Calculated properties

According to PBEsol, diffusion of the interstitial H along the Σ3 (112)[1-10] symmetric tilt grain boundary in rock-salt TiN (remark: not checked against measurements) has a point-defect segregation energy from bulk TiN (negative if exothermic) of -2.61 eV.